Calculated properties

formula	symmetry	case	theory	remark	result
wurtzite GaN	P6₃mc	P_{N}–V_{N}, charge 0, spin 1/2, about Cs symmetry, nucleus: Ga with 3 N at 1.96 to 1.97 Å and 1 Ga at 2.65 Å, 3.2 Å from the atom with the most spin	r2SCAN on HSE06 geometries	-	⁶⁹Ga quadrupole coupling constant 20.7 MHz; spin density integrated over the atom's Voronoi cell 0.103 electrons
an O vacancy in amorphous In2O3	-	180-atom sample no. 3, Fermi level at the conduction band minimum, against ½O2	HSE06 (relaxed in HSE06)	a learned potential made the glass; not checked against measurements	formation plus migration energy for long-range diffusion, from the lowest-energy site, charge state +2 2.45 eV
bare W(110) versus amorphous SiO2 with 4.1 OH per nm²	-	initial uptake of (cyclopentadienyl)trimethoxohafnium after the inhibitor acetylacetone (enol) (100 Pa; a layer with a one-molecule gap in each cell wherever it stays), precursor at 10 Pa	transition-state theory on optB88-vdW//r2SCAN+rVV10 (no better than guessing on published processes)	r2SCAN+rVV10 missed its lab check on sticking probabilities; first steps on ideal surfaces, not a film's selectivity; one patch of a glass that a learned potential made; the slab has a lower form; this approach missed its lab check on selectivity; uptake on W(110) is rough	log10(R_W(110)/R_SiO₂) for uptake at 250 °C -3.0; log10(R_W(110)/R_SiO₂) for uptake at 350 °C -4.2
Cu2O(100) with 5.6 bridging OH per nm² (a model of copper's native oxide), carrying the product of Mo(CO)6 → Mo(CO)5* + CO	-	reaction Mo(CO)5* + H2 → Mo(CO)4(H2)* + CO, surface cell area 1.43 nm²	HSE06-D3(BJ)//r2SCAN+rVV10	not checked against measurements; a lower path may exist; the ligand could probably leave far faster unaided	energy barrier with respect to the adsorbed state 1.38 eV; ETS relative to the separated reactants 1.27 eV
bond scission of adsorbed AlH₂F that gives AlH₂* and F* on ruthenium (0001)	-	-	rev-vdW-DF2	this method missed its lab check	transition-state energy relative to the adsorbed reactant 1.93 eV; ETS − E(gas-phase reactant) -1.58 eV
silicon (100) surface, 2×1 dimer reconstruction, with one chlorine atom on each dimer atom	-	reaction Si2H6 → SiH2(SiH3)* + H* (opening one of the surface's Si-Si bonds), surface cell area 1.18 nm²	r2SCAN+rVV10	not checked against measurements	energy of the adsorbed products relative to the separated reactants 0.65 eV
amorphous In-Ga-Zn oxide (In:Ga:Zn = 1:2:1)	-	O atom (neighbours Zn at 2.06 Å (which has 4 O), Zn at 2.06 Å (4 O), In at 2.17 Å (5 O), In at 2.19 Å (5 O); 2.94 Å from the defect) at an O vacancy holding one H (charge 0; as H on metal; the missing O was bonded to 3 In and 1 Ga; nearest metals Ga at 2.2 Å, In at 2.4 Å, In at 2.5 Å, In at 2.6 Å and Zn at 3.1 Å)	HSE06 on r2SCAN geometries	a learned potential made the glass; it may ionize in a larger cell; this form is never the stable one in HSE06	l = 0 component of the spin population in the atom's PAW augmentation sphere 0.012 electrons; on-site p spin magnetisation within the PAW radius 0.076 electrons
Li+In co-substituted ZnO in the zinc blende structure (cation site fractions: Li 4.17%, In 4.17%)	-	zero stress, one Zn₄₄Li₂In₂O₄₈ special quasirandom structure (SQS)	r2SCAN+rVV10	-	effective coordination number of Zn 4.0; mean interatomic distance from Zn to its bonded neighbors 1.965 Å; effective coordination number of In 4.0; mean interatomic distance from In to its bonded neighbors 2.057 Å; effective coordination number of Li 3.9; mean interatomic distance from Li to its bonded neighbors 1.958 Å
hexafluoroacetylacetone (enol) adsorbed on bare NiSi(010), in the setting Pnma, whose b is the shortest axis	-	molecular adsorption, coverage 0.89 nm⁻²	vdW-DF2	the thin slab distorts; the surface is metastable, as it has a lower form	closest bonding distance of adsorbate O to surface Si 1.80 Å
a-SiO₂ (4.1 OH/nm²)	-	reaction OH* + Hacac → acac* + H2O (Hacac = acetylacetone (enol)), 1.45 nm² slab cell, gas phase at 10 Pa	transition-state theory on HSE06-D3(BJ)//r2SCAN+rVV10	r2SCAN+rVV10 missed its lab check on sticking probabilities; a higher saddle may lie on the way; one patch of a glass that a learned potential made; the slab has a lower form	base-10 logarithm of the per-site net rate in s⁻¹ at 150 °C, assuming no competing reactions -6.0; base-10 logarithm of the per-site net rate in s⁻¹ at 250 °C, assuming no competing reactions -5.2; base-10 logarithm of the per-site net rate in s⁻¹ at 350 °C, assuming no competing reactions -4.7; base-10 logarithm of the per-site net rate in s⁻¹ at 450 °C, assuming no competing reactions -4.3
Pd₂Si	P6̄2m	0.2 atomic percent excess palladium	PBEsol + dilute-defect thermodynamics	the same calculation in r2SCAN missed its lab check on diffusion in compounds; a lower path may exist; may depend on the cell's size; the crystal distorts easily, so it may depend on the cell	effective activation energy for divacancy-mediated diffusion in the basal plane at 300 °C (formation + migration) 2.95 eV
amorphous Al2O3 with 7.2 OH per nm²	-	reaction O-H* + HfCl4 → O-HfCl3* + HCl at a full inhibitor layer of aniline (bound by aniline + OH* → C6H6N* + H2O; 4.5 per nm²), 1.11 nm² cell, gas at 10 Pa	transition-state theory on rev-vdW-DF2//r2SCAN+rVV10	not checked against measurements; from a constrained structure, not a true saddle; one patch of a glass that a learned potential made; other bonds change too; the final products' energy is unknown; the slab has a lower form; with estimated vibrations	base-10 logarithm of the per-site net rate in s⁻¹ at 150 °C, assuming no competing reactions -57.7; base-10 logarithm of the per-site net rate in s⁻¹ at 250 °C, assuming no competing reactions -46.7; base-10 logarithm of the per-site net rate in s⁻¹ at 350 °C, assuming no competing reactions -39.2